Computed values

We ran r2SCAN molecular dynamics on a recoiling Sb atom in Sb2Te3 (tetradymite structure, bonded to 6 Te, 140-atom cell at 0 K, at r2SCAN+rVV10's lattice, kicked along [-0.07 1 -0.93 -0.04], 44° from pointing at a bonded neighbour, on a line that passes 2.0 Å from the Sb atom 3.8 Å ahead, one trajectory after a recoil of 9.95 eV) and found that its number of displaced atoms remaining (interstitial, off-site or antisite) is 2, its number of replacement atoms (excluding antisites) is 0.00 and its final PKA displacement is 1.9 Å. When Cl on O's site in amorphous In-Ga oxide (In:Ga = 3:1) (at an O site originally bonded to In at 2.06 Å, In at 2.07 Å, In at 2.10 Å) is calculated with HISS (remark: a learned potential made the glass; not checked against measurements; one site in one model), the Fermi level, counted upwards from the conduction band minimum, at which the ion takes two electrons and parts into a neutral O vacancy and a distant ion (charge +1) is 0.93 eV.